Simulation summary

## Li3Sn4Se8 (R-3m)
r2SCAN+rVV10 results
modulus of elasticity in shear: 27 GPa
elastic modulus: 65 GPa